TaMoSe$_{3}$Te (No. 156); optB88-vdW; lowest optical-branch frequency at the BZ center (negative for an imaginary mode) 18.02 1/cm
MoP2 (C2/m), -3% biaxial strain in the (001) plane; GGA-PBEsol; lowest optical-branch frequency at the BZ center (negative for an imaginary mode) 193.4 1/cm
Cu$_{5}$ZnAl$_{2}$ (No. 65); GGA-PBEsol; lowest optical-branch frequency at the BZ center (negative for an imaginary mode) 61.55 1/cm
Be$_{3}$ZnSeTe$_{3}$ (No. 6), +2% biaxial strain in the (100) plane, other dimensions held; HSE; lowest optical-branch frequency at the BZ center (negative for an imaginary mode) 59.60 1/cm
YSc$_{2}$AlN$_{4}$ (No. 65); GGA-PBEsol; lowest optical-branch frequency at the BZ center (negative for an imaginary mode) 127.4 1/cm
F (I4/m); rVV10; lowest optical-branch frequency at the BZ center (negative for an imaginary mode) -65.96 1/cm
AlB2-type yttrium disilicide, +1.2% uniaxial strain along [1-100]; GGA-PBEsol; lowest optical-branch frequency at the BZ center (negative for an imaginary mode) 136.4 1/cm
tin niobate (No. 15); r²SCAN; lowest optical-branch frequency at the BZ center (negative for an imaginary mode) 49.15 1/cm; average electronic part of the relative permittivity 6.224; static refractive index n(0) averaged over directions 2.495
HfMoSn$_{2}$S$_{8}$ (No. 12); r²SCAN; lowest optical-branch frequency at the BZ center (negative for an imaginary mode) -85.65 1/cm
NaCl-type tin selenide, +1.2% uniaxial strain along [110]; GGA-PBEsol; lowest optical-branch frequency at the BZ center (negative for an imaginary mode) 22.18 1/cm
In$_{3}$GaSeS$_{3}$ (No. 6); r²SCAN; lowest optical-branch frequency at the BZ center (negative for an imaginary mode) 44.22 1/cm
K$_{3}$AgO$_{2}$ (No. 72); MACE-MPA-0 (machine-learned potential); lowest optical-branch frequency at the BZ center (negative for an imaginary mode) 38.23 1/cm
MgHg$_{3}$S$_{2}$Te$_{2}$ (No. 160), +2% biaxial strain in the (0001) plane; GGA-PBEsol; lowest optical-branch frequency at the BZ center (negative for an imaginary mode) 17.44 1/cm
Sr$_{3}$CoO$_{6}$ (No. 12), on the lattice of Ba3CoO6; SevenNet-0 (machine-learned potential); lowest optical-branch frequency at the BZ center (negative for an imaginary mode) 38.98 1/cm
LiScSn2O6 (R3), +2.4% uniaxial strain along [0001]; r²SCAN; lowest optical-branch frequency at the BZ center (negative for an imaginary mode) 162.2 1/cm
InSnS$_{3}$ (No. 162); HSE06+D3(BJ); lowest optical-branch frequency at the BZ center (negative for an imaginary mode) 56.73 1/cm
BaSrMgB$_{2}$S$_{6}$ (No. 8), +1% biaxial strain in the (100) plane; r²SCAN; lowest optical-branch frequency at the BZ center (negative for an imaginary mode) -47.49 1/cm; average electronic part of the relative permittivity 4.646; static refractive index n(0) averaged over directions 2.156
MgGaAlSeS$_{2}$Te (No. 1), +1.6% biaxial strain in the (001) plane, other dimensions held; GGA-PBEsol; lowest optical-branch frequency at the BZ center (negative for an imaginary mode) 70.71 1/cm; average electronic part of the relative permittivity 6.126; static refractive index n(0) averaged over directions 2.475
Be$_{2}$SnSiP$_{4}$ (No. 82), +3% biaxial strain in the (001) plane, other dimensions held; r²SCAN; lowest optical-branch frequency at the BZ center (negative for an imaginary mode) 142.8 1/cm; average electronic part of the relative permittivity 9.315; static refractive index n(0) averaged over directions 3.052
RuNO$_{2}$F$_{6}$ (No. 65), at 4.5 GPa; r²SCAN+D3(BJ); lowest optical-branch frequency at the BZ center (negative for an imaginary mode) -44.63 1/cm
Cd$_{2}$B (No. 164), on the lattice of Mg2B; SevenNet-0 (machine-learned potential); lowest optical-branch frequency at the BZ center (negative for an imaginary mode) -131.3 1/cm
PbCdBr$_{2}$I$_{2}$ (No. 12), +3.38% shear strain between [010] and [001]; LDA; lowest optical-branch frequency at the BZ center (negative for an imaginary mode) 32.24 1/cm
two-layer pseudowollastonite (calcium metasilicate) (No. 15), +1% biaxial strain in the (001) plane; GGA-PBEsol; lowest optical-branch frequency at the BZ center (negative for an imaginary mode) 55.07 1/cm; average electronic part of the relative permittivity 2.896; static refractive index n(0) averaged over directions 1.702 [experiment: unstrained CaSiO3 (pseudowollastonite, C2/c): refractive index = 1.611 (at 589 nm)]
Sr$_{2}$Pd (No. 225); LDA; lowest optical-branch frequency at the BZ center (negative for an imaginary mode) 105.3 1/cm